- TiNbAl2 in I4/mmm, (112) surface: r2SCAN work function 4.51 eV
- RhPtGe4 in P4/mmm, tetragonal, (101) slab: r2SCAN work function 4.60 eV
- TiTa3S6 in Pmma, orthorhombic, (100) slab: r²SCAN+rVV10 work function 3.09 eV
- K2ReO3 in Immm, orthorhombic, (001) slab: PBEsol work function 1.68 eV
- TaW2B3 in Cmcm, orthorhombic, (010) slab: r2SCAN work function 4.56 eV
- AgTe in P-3m1, (11-22) surface: r²SCAN+D4 work function 4.84 eV
- Heusler Pd2TiSn, (331) slab: r2SCAN work function 4.53 eV
- GdTi4C2O4 in Cmcm, orthorhombic, (130) slab: r2SCAN work function 2.40 eV
- Pd5GeTe2 in I4/mmm, (001) surface: r2SCAN work function 4.62 eV
- Lu2IrAl3 in P63/mmc, (11-20) surface: r2SCAN work function 3.66 eV
- LiZrIrSi in F-43m, cubic, (110) slab: PBEsol work function 3.33 eV
- Ti3Al7 in C2/m, monoclinic, (310) slab: r2SCAN work function 4.20 eV
- Sr3La4Ge13 in Cmcm, orthorhombic, (010) slab: PBEsol work function 2.17 eV
- ScZr3C3Br2 in P2_1/m, monoclinic, (001) slab: r2SCAN work function 4.48 eV
- La3RhTe2 in I4/mmm, tetragonal, (001) slab: r²SCAN+rVV10 work function 3.50 eV
- RhCuAl2 in Cmme, orthorhombic, (111) slab: r²SCAN+rVV10 work function 4.43 eV
- La3Ge2 in R-3, (10-11) surface: PBEsol work function 2.88 eV
- Mn3FeCo4Sb2 in R-3m, rhombohedral, (11-20) slab: r2SCAN work function 4.48 eV
- BaPtSn2 in Cmcm, orthorhombic, (170) slab: r2SCAN work function 2.79 eV
- HfZr2Si in P4_2/n, tetragonal, (120) slab: r2SCAN work function 3.67 eV
- RhCu2Be3 in P4/mmm, tetragonal, (110) slab: r2SCAN work function 5.00 eV
- Nb16Sn5C12 in P6_3/mmc, hexagonal, (0001) slab: r²SCAN+rVV10 work function 5.18 eV
- Sm3BCN4 in Imm2, orthorhombic, (100) slab: r2SCAN work function 3.46 eV
- LaCrSi2 in Cmcm, (150) surface: r2SCAN work function 3.66 eV